GGA-PBE predicts that NaMnH3 in Pm-3m (-0.75% biaxial strain in the (111) plane) (remark: not the ground state) has a maximum spin magnetic moment on a single atom of 3.669 μB.
rev-vdW-DF2+U gives monoclinic titanium vanadium oxide Ti3VO8 in Cm (-3% biaxial strain parallel to (001)) a maximum spin magnetic moment on a single atom of 0.990 μB.
GGA-PBE gives monoclinic palladium cobalt tin antimonide PdCoSn2Sb4 in C2/m a maximum spin magnetic moment on a single atom of 0.000 μB.
PBE+U gives Gd2RhAs3 in Pnma a maximum spin magnetic moment on a single atom of 6.900 μB.
GGA-PBEsol predicts that NbTi2SnO8 in Imm2 has a maximum spin magnetic moment on a single atom of 0.000 μB.
PBE+U predicts that Cu2ZnV3O8 in C2/m has a maximum spin magnetic moment on a single atom of 1.350 μB.
PBE+U predicts that cubic cesium rubidium iron oxide Cs2RbFeO3 in P213 has a maximum spin magnetic moment on a single atom of 4.080 μB.
PBE+U predicts that tetragonal Tl2MnSiO5 in P4/nmm has a maximum spin magnetic moment on a single atom of 4.620 μB.